First-principles data

- V2W7 intermetallic (No. 164), (10-10)-oriented surface, film thickness 7.6 Å: DFT-r2SCAN surface energy 3.72 J/m²
- In3Te2 (indium telluride) (No. 166), (11-20)-oriented surface, film thickness 4.3 Å: PET-MAD-S 1.6 (machine-learned potential) surface energy 0.27 J/m²
- Au4Ag4Sn intermetallic (No. 139), (110)-oriented surface, film thickness 6.3 Å: DFT-r2SCAN surface energy 1.10 J/m²
- LaCu2InO4 (P-3m1), (11-20) surface, 9.0 Å film: DFT-HSE06 surface energy 0.53 J/m²
- ZrPtZnIn intermetallic (No. 216), (110)-oriented surface, film thickness 4.6 Å: SevenNet-l3i5 (machine-learned potential) surface energy 0.68 J/m²
- Ni2Sn3 intermetallic (No. 194), (0001)-oriented surface, film thickness 6.2 Å: DFT-PBEsol surface energy 0.91 J/m²
- RuPtNi2Al4 intermetallic (No. 99), (110)-oriented surface, film thickness 10.6 Å: DFT-r2SCAN surface energy 1.70 J/m²
- SrTcO3 (strontium technetium oxide) (No. 12), (001)-oriented surface, film thickness 12.3 Å: MACE-MPA-0 (machine-learned potential) surface energy 0.90 J/m²